Computed values

1. ZnAu₃W₂ (P4/mmm, tetragonal): PET-OMat-S (machine-learned potential) formation energy 0.25 eV/atom
2. HfSiC₂ (Pmn2₁, orthorhombic): optB86b-vdW (remark: doubtful: it includes the strain energy of another functional's geometry) formation energy -0.27 eV/atom
3. Cd5Hg3S8 (P3m1): vdW-DF3-opt2 (remark: doubtful: it includes the strain energy of another functional's geometry) formation energy -0.53 eV/atom
4. ordered HgS₀.₁₂₅Se₀.₈₇₅ (P3m1, trigonal): r2SCAN formation energy -0.24 eV/atom